First-principles data

| Crystal | Symmetry | System | Theory | Remark | Substitution energy [eV] |
|---|---|---|---|---|---|
| AgHg2GaSe4 | I-42m | Bi substituting for Hg, 1 in 8 | N12 | doubtful | 0.7 |
| PtPd$_{9}$Sn$_{2}$ | P4/mmm | antimony substitutional on tin (Sb$_{\mathrm{Sn}}$), sublattice concentration 1/8 | r²SCAN | - | 0.4 |
| WSTe | - | molybdenum substitutional on tungsten (Mo$_{\mathrm{W}}$) (6-fold site) in a sheet, sublattice concentration 1/12 | HSE | doubtful: it includes the strain energy of another functional's geometry | -0.4 |
| Ti3PtSi4 | Pm | Ta substituting for Ti (site 3 of 3), 1 in 12 | GGA-PBEsol | - | 0.7 |
| ZrTi$_{2}$N$_{4}$ | Cmcm | carbon substitutional on nitrogen (C$_{\mathrm{N}}$) (next to 2 Ti and 2 Zr), sublattice concentration 1/24 | r²SCAN | - | 4.1 |
| Mg$_{8}$Ag$_{2}$In | Imm2 | tin substitutional on indium (Sn$_{\mathrm{In}}$), sublattice concentration 1/4 | PET-MAD-S 1.6 (machine-learned potential) | - | -0.1 |
| KNaTa2O6 | Fm-3m | Sr substituting for K, 1 in 4 | GGA-PBEsol | doubtful | -2.2 |
| Cu3Au-type Ni$_{3}$Sn | - | hafnium substitutional on tin (Hf$_{\mathrm{Sn}}$), sublattice concentration 1/8 | GGA-PBEsol | - | -1.2 |